First-principles data

Pd5SnSe2 (I4/mmm), sheet, 2 layers; HSE06+D3(BJ); calculated bandgap: 0.0 eV
NiTa2S6, neutral S vacancy (next to 1 Ni and 2 Ta) in a sheet, 27-atom cell; DFT-PBEsol; work function Φ: 5.6 eV
InSnSb (R3m, no. 160), (11-20) face, 8.5 Å film; PET-MAD-S 1.6 (machine-learned potential); surface energy γ: 0.3 J/m2
CaTi2O4 (Cmcm), Sb substituting for Ca, 1 in 6; MS-B86bl; density of states within about 0.4 eV of the Fermi energy: 0.411 states/eV per atom
InGa3As2Sb2 (C2), neutral In-on-As antisite, 32-atom cell, from the pure elements; r2SCAN+SOC (remark: doubtful: it includes the strain energy of another functional's geometry); formation energy: 1.9 eV
Hf2BTe (R-3m, no. 166), neutral Te monovacancy, 28-atom cell; optB88-vdW; density of states within about 0.4 eV of the Fermi energy: 0.411 states/eV per atom
ScAl2 (P63/mmc), (10-10) surface, 4.6 Å film; DFT-PBEsol; density of states within about 0.2 eV of the Fermi energy: 0.582 states/eV per atom
VMo2NbSe8 (P-6m2, no. 187), substitutional Cl on the Se site (site 4 of 4), 1 in 24; r2SCAN+D3(BJ) (remark: doubtful); ΔE_sub: -1.1 eV
Cd2Hg2STe3 (R3m, no. 160), (11-20) face, 11.2 Å film; DFT-r2SCAN; ionization potential (IP): 5.4 eV
CaYIr2Ga (Imm2, no. 44), (100) face, 10.1 Å film; r2SCAN+D3(BJ); calculated bandgap: 0.0 eV
ordered Ba2As0.5P0.5 (P4/mmm, no. 123), (101) face, 8.8 Å film; DFT-HSE06; ionization potential (IP): 1.8 eV
Nb2W8Mo (C2/m, no. 12); PET-MAD-S 1.6 (machine-learned potential) (remark: without LO-TO splitting); highest-frequency Γ mode without LO–TO splitting: 229 cm-1
Sn3PbSSeTe2 (I4mm, no. 107); DFT-PBEsol; V/N: 29 Å^3/atom
zirconium boride (ZrB2), (10-11)-oriented slab, about 13 Å thick, with Ta for the outermost Zr; DFT-HSE06; work function Φ: 4.5 eV
H2MnOCl2 (Pnma, no. 62), substitutional N on the O site, 1 in 8; r2SCAN+rVV10; total magnetic moment per cell: 39 μB; largest on-site spin moment: 4.345 μB
Al5GaP5As (P1, no. 1); DFT-HSE06; polycrystalline shear wave velocity: 4.197 km s⁻¹; Debye temperature derived from elastic moduli: 504.1 K
Ti6CuAl5 (Cmmm), Nb substituting for Ti (next to 6 Al, 2 Cu and 4 Ti), 1 in 18; DFT-r2SCAN; density of states within about 0.4 eV of the Fermi energy: 0.821 states/eV per atom
HfTaS2Se2 (P3m1, no. 156), substitutional Te on the S site (next to 3 Hf), 1 in 8; r2SCAN-L (remark: doubtful: it includes the strain energy of another functional's geometry); ΔE_sub: 1.5 eV
NbVC (C2/m), neutral C vacancy (next to 4 Nb and 2 V), 36-atom cell; DFT-r2SCAN; density of states within about 0.4 eV of the Fermi energy: 0.613 states/eV per atom
PtAgBi2 (P-3m1, no. 164); PET-OMAD-S (machine-learned potential); enthalpy of formation: -0.1 eV/atom
calcium metagermanate perovskite (Pnma, no. 62), (001) face, 5.3 Å film; DFT (LDA) (remark: doubtful: it includes the strain energy of another functional's geometry); surface energy γ: 1.2 J/m2
K2CdGeSe4 (I-42m, no. 121), (001) face, 6.8 Å film; DFT-PBEsol; E_vac − E_CBM: 5.5 eV
MoSi2 (Pnma), (001) surface, 8.4 Å film; DFT-PBEsol; calculated bandgap: 0.0 eV
TiAl3-type Pd3In (I4/mmm), Pb substituting for Pd (site 2 of 2), 1 in 24; DFT-r2SCAN; density of states within about 0.4 eV of the Fermi energy: 0.410 states/eV per atom
LaYAuSi3 (Fmmm), neutral Si interstitial, 24-atom cell; HISS+SOC; density of states within about 0.4 eV of the Fermi energy: 0.228 states/eV per atom
Nb2NiGe2 (C2/m, no. 12), (100) face, 17.1 Å film; HSE12s; calculated bandgap: 0.0 eV
IrIn6 (P4/mmm, no. 123), substitutional Ni on the Ir site, 1 in 4; MACE-MPA-0 (machine-learned potential); ΔE_sub: 0.3 eV
WMo2Cr (F-43m), (110) surface, 8.7 Å film; DFT (LDA) (remark: doubtful: it includes the strain energy of another functional's geometry); surface energy γ: 3.6 J/m2
K2AgCoH6 (P-3m1, no. 164), neutral K monovacancy, 30-atom cell, from the pure elements; DFT-PBEsol; formation energy: 2.7 eV
RbNaPtAs2 (C2/c, no. 15), neutral native As interstitial, 30-atom cell, from the pure elements; DFT-r2SCAN; formation energy: 1.0 eV
Zn2In3 (P4/mbm); DFT (LDA); V/N: 21 Å^3/atom
Li2InAlSe4 (I-42m), Pb substituting for In, 1 in 4; DFT-r2SCAN; a: 5.738 Å; unit-cell parameter c: 12.06 Å; ⟨dNN⟩ (dopant site, 4-fold coordination): 2.790 Å; ΔV_atom/V_atom: 1.546 %